crystal  symmetry  system  method  remark  result
Pt  Fm-3m  Ag solute atom at the (111) surface, close-packed B step (triangular riser) of the non-reconstructed (332) vicinal face, 12.8 Å terrace width, Ag line density 1 per 8.3 Å of step, reference state: Ag dopant in a topmost-layer Pt site midway across the terrace  r2SCAN+rVV10 on rescaled PBEsol geometries  not checked against measurements  site energy for substitution of a step-edge Pt atom -0.27 eV; site energy E_site of an impurity substituting for an outermost-layer Pt atom at the bottom of the step 0.20 eV; site energy as a step-attached adatom (extra Pt atom referenced to the bulk) -0.19 eV; terrace adatom site energy E_site (bulk reference for the extra host Pt atom) 0.32 eV
Si  Fd-3m  B on Si's site at the coherent twin boundary on (111), charge 0, with its carrier, as in a heavily doped crystal, relative to its site in the bulk  r2SCAN (VASP)  not checked against measurements  site energy ΔE in a hexagonal (ABA) stacking environment, 1.2 Å from the central plane of the planar defect 0.022 eV; E_site at d = 2.0 Å from the fault center (cubic layer) -0.010 eV; E_site at d = 4.3 Å from the fault center (cubic layer) -0.011 eV; E_site at d = 5.1 Å from the fault center (cubic layer) -0.011 eV; E_site at d = 7.5 Å from the fault center (cubic layer) -0.001 eV
GaSb  F-43m  Zr_Ga at the (110) APB, charge state +1, relative to its bulk site  HSE06 on r2SCAN geometries (VASP)  not checked against measurements  segregation energy at a site with 1 gallium and 3 antimony neighbours, 1.0 Å from the fault centre 0.446 eV; relative energy of the site adjacent to 4 antimony atoms at a distance of 3.3 Å from the middle of the fault -0.022 eV
BAs  F-43m  Al substituting for B at the (111) coherent twin boundary, rotation twin boundary, defect charge 0, with respect to the same defect in the bulk  PBEsol on rescaled r2SCAN geometries (VASP)  not checked against measurements  relative energy of the site in a hexagonally stacked layer 1.1 Å from the fault centre towards the anion-terminated face -0.074 eV; site energy at 1.7 Å from the fault center toward the cation face (cubic stacking) -0.075 eV
AlN  F-43m  Al-site B at the (111) ISF, charge state 0, relative to its bulk site  HSE06 on r2SCAN geometries (VASP)  not checked against measurements  segregation energy in a hexagonally stacked layer 0.3 Å from the fault centre towards the cation face -0.073 eV; relative energy of the site in a hexagonally stacked layer 2.2 Å from the fault centre towards the anion-terminated face -0.055 eV
GaP  F-43m  Cu in an interstitial site at the intrinsic (111) stacking fault, charge q = +1, vs. its ground-state bulk site on the polar fault's lower-energy side  r2SCAN (VASP)  not checked against measurements; uncertain by about 0.005 eV from the potential step across the fault  defect site energy at a distance of 0.3 Å from the central plane of the fault in the anion-face direction (coordination: 3 P, 3 Ga) 0.026 eV; defect site energy at a distance of 1.6 Å from the central plane of the fault in the anion-face direction (coordination: 3 P, 3 Ga) 0.149 eV; site energy at 2.8 Å from the fault center toward the cation face, next to 3 P and 3 Ga 0.062 eV; E_site (4.4 Å from the fault midplane toward the anion face, neighbors: 4 P) -0.014 eV; E_site (5.1 Å from the fault midplane toward the cation face, neighbors: 4 P) -0.007 eV; E_site (10.7 Å from the fault midplane toward the anion face, neighbors: 4 P) 0.001 eV
SiC  P63mc  interstitial He at the single Shockley stacking fault (3,1) on (0001), 4H polytype, Zhdanov numbers counted towards the Si face, charge 0, relative to its lowest site in the bulk  PBEsol on rescaled r2SCAN geometries (VASP)  not checked against measurements  E_site (0.3 Å from the fault midplane toward the anion face, neighbors: 4 Si) 0.545 eV; site energy at 2.4 Å from the fault center toward the cation face, next to 3 Si and 3 C -0.009 eV
Ge  Fd-3m  Si substituting for Ge at the (111) coherent twin boundary, charge state 0, relative to its bulk site  HSE06 on r2SCAN geometries (VASP)  not checked against measurements  site energy ΔE in a hexagonal (ABA) stacking environment, 1.2 Å from the central plane of the planar defect 0.010 eV; E_site at d = 2.1 Å from the fault center (cubic layer) -0.005 eV
InSb  F-43m  In-site B at the (111) ISF, charge state 0, relative to its bulk site  HSE06 on r2SCAN geometries (VASP)  not checked against measurements; the reference site may not be converged  segregation energy in a hexagonally stacked layer 0.5 Å from the fault centre towards the cation face 0.035 eV; relative energy of the site in a hexagonally stacked layer 3.3 Å from the fault centre towards the anion-terminated face 0.057 eV; site energy at 4.3 Å from the fault center toward the cation face (cubic stacking) 0.001 eV
Cu  Fm-3m  solute Sn on the (100) surface, unreconstructed, with the step along [011], on the vicinal (9 -1 1) surface with terraces 11.4 Å wide, one Sn per 7.6 Å of step, relative to Sn in place of a top-layer Cu atom in the terrace's middle  PBEsol  not checked against measurements  site energy for substitution of a step-edge Cu atom -0.10 eV; site energy E_site of an impurity substituting for an outermost-layer Cu atom at the bottom of the step 0.36 eV; site energy as a step-attached adatom (extra Cu atom referenced to the bulk) 0.13 eV; terrace adatom site energy E_site (bulk reference for the extra host Cu atom) 0.53 eV
Ag  Fm-3m  Ag-site Cd at the (111) ISF, relative to the bulk site  PBEsol on rescaled r2SCAN geometries (VASP)  not checked against measurements  site energy ΔE in a hexagonal (ABA) stacking environment, 1.2 Å from the central plane of the planar defect -0.021 eV; E_site at d = 3.6 Å from the fault center (cubic layer) -0.008 eV
Au  Fm-3m  Pd substituting for Au at the (111) coherent twin boundary, relative to the bulk site  PBEsol on rescaled r2SCAN geometries (VASP)  not checked against measurements  site energy ΔE in a hexagonal (ABA) stacking environment, 0.0 Å from the central plane of the planar defect 0.040 eV; E_site at d = 2.4 Å from the fault center (cubic layer) 0.024 eV